At the DFT-r2SCAN level, Ag2CaPbCl6 (R3, #146) shows a static permittivity of 10.6.

According to HISS, Ba2Rh2Zn (R-3m) (-2.4% biaxial strain in the (0001) plane) (remark: without LO-TO splitting) has a top optical phonon of 201 cm⁻¹.

At the rSCAN level, NaGeCl3 (R3c, #161) shows a volume of 29.5 Å³ per atom.

According to DFT-r2SCAN, ordered InAs0.25Sb0.75 (Pmm2, #25) (biaxial ε∥ = -1%, (001) plane) has a lattice constant a of 4.513 Å, a lattice constant b of 9.046 Å, a lattice constant c of 6.500 Å, a density of 5.629 g/cm³, a mean distance to the nearest neighbour of 2.739 Å and a shortest distance from Sb to its first shell of neighbours of 2.807 Å.

At the DFT-HSE06 level, TiNbVW (F-43m) (-0.75% biaxial strain in the (001) plane) (remark: without LO-TO splitting) shows a top optical phonon of 231 cm⁻¹.

At the DFT-HSE06 level, ordered Si0.5Sn0.5 (P63mc, #186) (biaxial ε∥ = -0.5%, (0001) plane) shows a lattice constant a of 4.225 Å, a lattice constant c of 20.86 Å, a density of 4.535 g/cm³, a mean distance to the nearest neighbour of 2.592 Å, a shortest distance from Sn to its first shell of neighbours of 2.591 Å and a longest distance from Sn to its first shell of neighbours of 2.612 Å.

At the SOGGA level, LaTi2Zn4 (I4/mmm) shows a density of states within about 0.2 eV of the Fermi level of 0.651 states/eV per atom.

According to rVV10, ordered In0.25Ga0.75Te0.75S0.25 (P3m1, #156) (at 2 GPa) has a lowest optical phonon at the zone centre (negative if imaginary) of 23.41 cm⁻¹.

According to DFT-r2SCAN, ordered Ba0.5Sr0.5LaAu2Sn2 (C2/m, #12) has a bulk modulus of 56 GPa.

According to DFT-PBEsol, CdBiS2I (C2/m, #12) (remark: without LO-TO splitting) has a top optical phonon of 289 cm⁻¹.

According to WC, YMn2Si2 (I4/mmm, #139) (with the lattice vectors of ScMn2Si2) has a net moment of 0.64 μB per atom.

At the r2SCAN+D3(BJ) level, GeSbSe3 (R-3) (+1% uniaxial strain along [1-100], other dimensions held) shows a mean distance to the nearest neighbour of 2.480 Å, a shortest distance from Ge to its first shell of neighbours of 2.374 Å and a longest distance from Ge to its first shell of neighbours of 2.375 Å.

At the DFT-r2SCAN level, Cs4H4SeS3 (Cm, #8) shows a mean electron mass of 0.41 electron masses.

At the SevenNet-0 (machine-learned potential) level, ordered Sn0.25Si1.25Ge0.5C (P3m1, #156) (remark: without LO-TO splitting) shows a top optical phonon of 821 cm⁻¹.

At the DFT-PBEsol level, ordered Cd0.5Zn0.5Se0.5Te0.5 (R3m, #160) (biaxial ε∥ = -0.8%, (10-10) plane) shows an energy relative to the unstrained cell of 1.111 meV/atom and a mean in-plane stress, positive in tension of -0.667 GPa.

According to HSE03, carborundum (SiC) (Imm2, #44) has a computed smallest direct gap of 2.349 eV. Experiment gives SiC (cubic, F-43m) a smallest direct gap of 6.0 eV (300 K).

At the DFT-PBEsol level, AuCu4In (P3m1, #156) shows a lowest optical phonon at the zone centre (negative if imaginary) of 47.71 cm⁻¹.

At the DFT-HSE06 level, Na2CdO2 (I4/mmm, #139) shows a computed smallest direct gap of 2.704 eV.

According to rVV10, ordered Hf0.5Zr0.5SeTe (Pm, #6) has a density of states within about 0.2 eV of the Fermi level of 0.198 states/eV per atom, a shear modulus (Hill average) of 19.75 GPa, a Young's modulus (Hill average) of 49.00 GPa and a Poisson's ratio (Hill average) of 0.240.

According to PET-OMat-S (machine-learned potential), Mg2AgZn2Hg (C2/m, #12) (biaxial ε∥ = +1.5%, (001) plane) has an energy relative to the unstrained cell of 2.447 meV/atom and a mean in-plane stress, positive in tension of 1.317 GPa.

At the MS1 level, ZrTaV10 (C2/m) (remark: doubtful: it includes the strain energy of another functional's geometry) shows an energy of formation of 0.09 eV per atom.

According to DFT-r2SCAN, Mn3Sn (Pm-3m, #221) (remark: not the ground state) has a density of 7.075 g/cm³, a mean distance to the nearest neighbour of 2.865 Å, a lattice constant a of 4.052 Å and a mean distance from the Sn site to its 12 nearest neighbours of 2.865 Å.

According to DFT-HSE06, RbAu2PSe4 (I222, #23) has an energy of formation of -0.44 eV per atom.

At the v2-sregTM level, In2SnSe5 (P1, #1) shows a mean electron mass of 0.22 electron masses.

According to DFT-r2SCAN, Co3Pt3Ni2 (Fmmm, #69) has a mean distance from Pt to its 12 nearest neighbours of 2.625 Å.

At the DFT-PBEsol level, AuIn5S4Se4 (P-42m, #111) shows a shear modulus (Hill average) of 13.91 GPa, a Young's modulus (Hill average) of 36.29 GPa, an elastic constant C11 of 45.18 GPa, an elastic constant C12 of 29.41 GPa, an elastic constant C13 of 23.02 GPa and an elastic constant C33 of 39.52 GPa.

At the MACE-MPA-0 (machine-learned potential) level, ordered In0.25Ga0.75P0.75Sb0.25 (R3m, #160) shows a bulk modulus of 58 GPa.

At the DFT (LDA) level, Sr2MnO2Cl2 (I4/mmm, #139) (uniaxial strain ∥ [001]: -1.6%) shows a density of states within about 0.2 eV of the Fermi level of 0.337 states/eV per atom, a spin polarisation near the Fermi level of -73.64 % and a largest spin moment on one atom of 3.860 μB.

At the DFT-r2SCAN level, Li2ThSnSe4 (P2/m, #10) (biaxial ε∥ = -3%, (001) plane) shows a computed band gap of 0.81 eV.

According to MS2, half-Heusler TiRhBi has a computed band gap of 0.94 eV.

According to DFT-r2SCAN, Cu2Al (C2/m) (remark: without LO-TO splitting) has a top optical phonon of 339 cm⁻¹.

At the PET-OMat-S (machine-learned potential) level, Y6In2GaP3 (C2/m, #12) (biaxial ε∥ = +1%, (010) plane) shows a volume of 26.0 Å³ per atom.